- HfZnN2 in #122, (001)-plane biaxial strain: +0.8%: mTASK computed band gap 3.32 eV
- InNaI4 in #82: LDA (remark: doubtful: it relaxed to a cell whose proportions differ from the given one's by over 8%) computed smallest direct gap 2.288 eV
- Mn3HfP2 in #107: PBEsol lowest optical phonon at the zone centre (negative if imaginary) 129.1 cm⁻¹
- Ca3In6BiSb2 in C2/m: HSE06 computed band gap 0.00 eV
- Cd2MgSe3 in #156: HSE06 computed band gap 1.92 eV
- InScS3 in #36: r2SCAN+D3(BJ)-ATM+SOC volume 23.4 Å³/atom
- AgPdLu2 in #123, uniaxially strained by +0.5% along [110]: HSE06 (remark: without LO-TO splitting) highest zone-center phonon frequency 126 cm-1
- Ir3Sc in #221, same cell size and shape as VIr3: HSE06 density of states within about 0.2 eV of the Fermi level 0.638 states/eV per atom, mean Fermi velocity 6.101 10⁵ m/s
- Mg4Hg2S3Se3 in #156: r2SCAN+D4 hole mass (harmonic mean over directions) 0.401 m_e
- CdBeSe2 in #122: PET-OMAD-S (machine-learned potential) bulk modulus 62 GPa
- GaAl3Sb4 in R3m: HISS volume 28.9 Å³/atom
- V2Ti4CN5 in #156: r²SCAN formation energy -1.43 eV/atom